Calculated properties

At the DFT (r2SCAN) level, Mn substituted on the Cu sublattice at the Al-terminated θ-CuAl2(001) ‖ N-terminated WC-type TaN(0001) coincidence interface (one solute atom per 1.08 nm², with TaN strained 0.1% and -3.7% to fit a 3:15 surface-cell match at 15° rotation) (remark: not checked against measurements; an idealized interface, with no sites tried inside the TaN) shows a min E_seg vs. substitutional solute in bulk CuAl2 (E_seg < 0: segregation favored) of -0.42 eV.
According to rev-vdW-DF2//r2SCAN+rVV10, the etch reaction MnCl2(s) + 2 CH3CN(g) → MnCl2(CH3CN)2(g) of bulk MnCl2 in R-3m (remark: only r2SCAN+rVV10 has a lab check's verdict) has a ΔE_overall per atom removed of 0.45 eV.
At the PBEsol on HSE06 geometries level, the Mg–Sn complex (Mg_In–Sn_In) in cubic In2O3 (charge +1, spin 1/2, on the In site with 6 O at a mean 2.18 Å and the In site with 6 O at a mean 2.19 Å, about C1 symmetry, nucleus: In with 6 O at 2.16 to 2.29 Å, 2.29 Å from the atom with the most spin) (remark: the isotropic part lacks core polarization) shows a Fermi contact hyperfine parameter a of ¹¹⁵In of -63.5 MHz and a b(¹¹⁵In) (A∥ = a + 2b) of -1.74 MHz.
According to r2SCAN+rVV10, an antiparallel bilayer of MgCl2 on GaS with its upper layer shifted 1/6 of the cell's long diagonal from AbbA AcB stacking (sites lettered from the bottom, anions in capitals, strained to a common lattice, AbbA BaC is at 1/3) (remark: not checked against measurements) has a ΔE vs. AbbA BaC stacking of 32.30 meV per unit cell, a spacing of the atomic planes bounding the van der Waals gap of 3.513 Å and a ΔV (top vacuum − bottom vacuum) of 53.5 mV.
At the DFT (r2SCAN) level, Hg-substituted InSb (F-43m, 3.12% Hg occupancy on the In site, 4.5×10²⁰ cm⁻³) (periodic dopants (q = 0), undoped r2SCAN+rVV10 cell) (remark: the same calculation in HSE06 missed its lab check) shows a spin-orbit correction to the optical mass of the rigid-band host at equal hole concentration of 25 %.
According to HSE06+rVV10 on r2SCAN+rVV10 geometries, one Au atom on free-standing graphene with a four-atom hole (one C and its three neighbours) whose 6 rim atoms each carry one H (remark: not checked against measurements; the highest hop lies on one face, not in the crossing) has a permeation barrier across the sheet, referenced to the lowest-energy site of 1.41 eV.
At the LAK with a full core hole on r2SCAN geometries level, an O atom (of a hydroxyl; neighbours Zn at 1.92 Å (which has 4 O), Zn at 2.11 Å (4 O), Zn at 2.21 Å (4 O); H at 0.976 Å; 0.98 Å from the defect) at interstitial H (charge +1; as a hydroxyl; nearest metals Zn at 2.4 Å, Zn at 2.4 Å, Zn at 2.4 Å, Zn at 2.7 Å and Ga at 2.7 Å) in amorphous ternary oxide containing gallium and zinc in a mole ratio of 1 to 1 (remark: such values missed their lab check; a learned potential made the glass) shows a chemical shift of the O K absorption edge onset vs. the same atom with the defect absent of 2.09 eV and a ΔE_centroid (O K-edge XAS, relative to the same atom without the defect) of 0.98 eV.
At the r2SCAN on HSE06 geometries level, the S–Zr complex (S_O–Zr_Si) in alpha-quartz SiO2 (charge +1, spin 1/2, about C1 symmetry, nucleus: O with 2 Si at 1.61 to 1.62 Å, 3.24 Å from the atom with the most spin) shows a ¹⁷O quadrupole coupling constant of -5.12 MHz and a ∫(ρ↑ − ρ↓) dV over the atom's Voronoi cell of 0.019 electrons.
At the rev-vdW-DF2 level, the band of the twist of NH2 bonded to Hf and Si (mixed with the rock of NH2 bonded to Hf and Si; the lower in wavenumber of 2 such; 2 modes per cell) at the reacting site after the step N-HfCl3* + N2H4 → N-HfCl2(NHNH2)* + HCl (earlier: HfCl4 binds at N-H and loses Cl as HCl) on β-Si3N4(0001) with 6.0 NH2 and 6.0 NH per nm² (1.5 nm² cell) (remark: such values missed their lab check in r2SCAN+rVV10; the product may have lower forms) shows an intensity-weighted band center in the harmonic approximation of 866 cm⁻¹.
At the DD-RSH-CAM level, a Ce dopant on a Ti site (Ce_Ti) in cubic SrTiO3 in No. 221 shows a minimum Ce–O interatomic distance in charge state 0 of 2.13 Å and an off-centre displacement of the Ce atom at charge 0 of 0.00 Å.
At the optB86b-vdW on r2SCAN geometries level, Y diffusion by exchange with a vacancy in ScAl in No. 221 (Sc-site substitutional–vacancy pair, vacancy also on the Sc site) (remark: the same calculation in r2SCAN missed its lab check; the whole cell distorts, so it may depend on the cell's size; an upper bound) shows a Q at fixed vacancy concentration of 1.49 eV.
At the ωB97X-D3(BJ) level, the reactant complex of the gas-phase oxidative addition Ir(hfac)(CO) + CH3OH → IrH(CH3O)(hfac)(CO) (singlet; hfac: hexafluoroacetylacetonate) shows a S − S(separated reactants) at 298 K and 1 bar of -166.9 J/(mol K) and a Hirshfeld partial charge summed over the first reactant's atoms of -0.27 e.
At the transition-state theory with Eckart tunneling on PW6B95-D3(BJ)//ωB97X-D3(BJ) level, the gas-phase ligand exchange WH2F4 + AlH3 → WH3F3 + AlH2F (remark: not checked against measurements; in ωB97M-V at 300 °C it's limited by collisions, so only an upper bound; part of the path wasn't followed, so the barrier may be higher; overstated, as the saddle lies below the reactants; the pair may be trapped as a complex) shows a log10(k∞/cm³ molecule⁻¹ s⁻¹) at 100 °C of -9.4, a log10(k∞/cm³ molecule⁻¹ s⁻¹) at 200 °C of -9.3, a log10(k∞/cm³ molecule⁻¹ s⁻¹) at 300 °C of -9.3 and a log10(k∞/cm³ molecule⁻¹ s⁻¹) at 400 °C of -9.4.
At the G0W0@ωB97X-D3(BJ)//ωB97X-D3(BJ) level, gaseous Sc(NMe2)3 (name: tris(dimethylamido)scandium) (remark: not checked against measurements) shows an ionisation energy of occupied level 1, counted from the highest, degenerate levels grouped of 7.8 eV, an ionisation energy of occupied level 2, counted from the highest, degenerate levels grouped of 8.0 eV, an ionisation energy of occupied level 3, counted from the highest, degenerate levels grouped of 10.5 eV, an ionisation energy of occupied level 4, counted from the highest, degenerate levels grouped of 10.9 eV, an ionisation energy of occupied level 5, counted from the highest, degenerate levels grouped of 12.4 eV and an ionisation energy of occupied level 6, counted from the highest, degenerate levels grouped of 12.8 eV.
According to DFT (r2SCAN), an O atom (bonded to 4 Zn; 3.99 Å from the defect) at an O vacancy (charge 0; the missing O was bonded to 1 In and 3 Zn; nearest metals Zn at 1.7 Å, In at 1.8 Å, Zn at 2.1 Å, Zn at 2.2 Å and Zn at 3.2 Å) in amorphous ternary oxide containing indium and zinc in a mole ratio of 1 to 5 (remark: such values missed their lab check; a learned potential made the glass; includes a lasting rearrangement of the glass) has a ¹⁷O QCC (C_Q) of 2.45 MHz and a quadrupolar asymmetry parameter ηQ of 0.46.
According to optB88-vdW//rev-vdW-DF2, RuOF4* → RuF4* + O* on Ru(0001) precovered with 7.9 NH/nm² (supercell area of 1.02 nm²) (remark: the same calculation in rev-vdW-DF2 missed its lab check on clean surfaces' barriers; the layer rearranges into a higher form than its reference, and a lower one may exist) has a forward activation barrier from the adsorbed reactant of 0.62 eV, an ETS − E(gas-phase reactant) of -3.76 eV and a ΔETS relative to the clean surface (gas-phase reference for both) of 0.88 eV.
According to B3LYP-D4/C-PCM, the first transition state in the aqueous cleavage of the Si-O bond of SiH2(SiH3)-OH (a cluster model of silicon) by acid hydrolysis with H3O⁺ (3 further explicit waters, etchant at 1 mol/L, associative path; at this point: Si-O forms and H transfer) has a distance between the central Si and the leaving O of 1.735 Å, a modulus of the imaginary frequency ωi of 507 cm⁻¹, a length of the partially formed Si-O bond of 2.635 Å and a ∠(forming bond, bond to LG) of 176 °.
At the DD-PBE0 level, an O vacancy holding one H in amorphous In-Sn oxide (In:Sn = 5:1) (averaged over sites) (remark: a learned potential made the glass; not checked against measurements; leaves out levels buried in the valence band, so may be too shallow; some of its traps are shallow in r2SCAN, and may ionise in a larger cell) shows a filled KS defect level vs. CBM, q = -1 of -1.13 eV.
At the ωB97X-D3(BJ) level, the reactant complex of the gas-phase protolysis MoH2Cp2 + CH3CH2OH → MoH(CH3CH2O)Cp2 + H2 (2S+1 = 1) shows a r_Mo–H (bond cleaved in the reaction) of 1.68 Å, a Mo–H Mayer BO (bond cleaved in the reaction) of 0.82, a r_H–O (bond cleaved in the reaction) of 0.97 Å, a H–O Mayer BO (bond cleaved in the reaction) of 0.93, a Mo–O separation for the bond created by the reaction of 3.68 Å and a bond order (Mayer) of the Mo–O bond formed on going from reactants to products of 0.00.
According to DD-r2SCAN, a Cd dopant on a Ga site (Cd_Ga) in monoclinic Ga2O3 (at the Ga site with 6 O neighbors (average distance 2.00 Å), spin moment 1 μB in the 0 charge state and 0 μB in the -1 charge state) (remark: the host also self-traps holes; such barriers missed their lab check, and real ones can be far lower) has a Marcus barrier for hole capture in charge state -1 of 0.07 eV.
According to r2SCAN+rVV10, the etch step *NH + HI(g) → I (on 1 Ga) + *NH-H (HI splitting its H-I bond) on GaN(10-10) with each topmost Ga capped by one OH and each topmost N by one H (cell area 0.99 nm²) has a Δμ⊥ per cell (outward positive, post-step minus pre-step surface, any gas product gone) of -0.21 e Å.
At the r2SCAN-D4/SMD//B3LYP-D4 level, the Si-O bond-breaking step in wet etching of low-k SiCOH (modeled by the Si(CH3)F2-OSiH3 cluster) by aqueous OH⁻ (3 extra explicit H2O, [etchant] = 1 M, associative pathway) (remark: this method missed its lab check) shows a G(reactant complex) − G(separated reactants) at 25 °C of 34.0 kJ/mol, a ΔG‡(TS1) vs. separated reactants (Si–O formation + H transfer, 25 °C) of 32.7 kJ/mol, a Gibbs free energy of the intermediate (adduct) relative to the separated reactants at 25 °C of -25.8 kJ/mol, a ΔG_TS2 relative to the free reactants (Si-O breaking, T = 25 °C) of 14.7 kJ/mol and a G(product complex) − G(separated reactants) at 25 °C of -19.4 kJ/mol.
According to PBEsol on r2SCAN+rVV10 geometries, an unsupported 8-cation-layer (101) slab cleaved from ferroelectric o-HfO2 (Pca21) (polarization along c, chlorine substituted for oxygen 2:1 on both surfaces, 1 O replaced per surface per 36 Å² cell) (remark: not checked against measurements; it may have no barrier to the lower form; only metastable) has a vacuum level difference between the polar faces (positive minus negative) of -1.86 eV.
At the LDA on r2SCAN+rVV10 geometries level, a free-standing TiO2(110) thin film (rutile, P42/mnm, 6 cation layers) (2×1 supercell, non-passivated, 1 Zn_Ti and 1 V_O in each 38 Å² cell, dopants placed in the outermost cation layer) (remark: not checked against measurements) shows a solution energy (taking up wurtzite ZnO and giving off rutile TiO2) of 1.194 eV per Zn and a dopant-induced shift in the vacuum-level step ΔE_vac (dopant side minus far side) of -0.34 eV.